DFT results

Formula; Symmetry; Method; Average electron effective mass [m_0]
CdSiO3; No. 14; r2SCAN meta-GGA; 0.40
cubic ScF3; -; r2SCAN meta-GGA; 1.80
BeZnSi2As4; No. 82; r2SCAN meta-GGA; 0.35
LuGa(BO3)2; R-3; r2SCAN meta-GGA; 0.62
Na6CoSe4; No. 186; r2SCAN meta-GGA; 7.10
NaCaPaO4; No. 74; r2SCAN meta-GGA; 9.10
Ca6NiN5; No. 193; r2SCAN meta-GGA; 4.00
NaFeTiS3; No. 11; r2SCAN meta-GGA; 1.20
Li4SmY3S8; No. 166; r2SCAN meta-GGA; 0.53
C2H10Cr2N2O7; No. 15; r2SCAN+U+rVV10; 13.00
CaAg4F6; No. 1; r2SCAN meta-GGA; 0.58
Li2HfTiIr2Ge2; No. 115; r2SCAN meta-GGA; 0.88
CaIn2As2; No. 194; r2SCAN+rVV10; 0.08
KNiRhF6; No. 74; r2SCAN+U; 3.40
Sc3(SeO3)4F; No. 173; r2SCAN meta-GGA; 10.00
GaAlP2; R3m; r2SCAN meta-GGA; 0.37
Ra2GdSbO6; No. 225; r2SCAN meta-GGA; 0.35
FrMgBr3; No. 194; r2SCAN+rVV10; 0.29
Cs2Pd(SO4)2; No. 2; r2SCAN meta-GGA; 9.40
Mg(NH3)(H5BN)2; No. 14; r2SCAN+rVV10; 1.40
Cs3Ba2US6; No. 12; r2SCAN+rVV10; 5.80
La2Br5Cl; No. 6; r2SCAN+rVV10; 38.00
MgFeSi2O6; No. 15; r2SCAN+U; 0.45
Cs2Ca2BiSb; No. 99; r2SCAN+rVV10; 0.23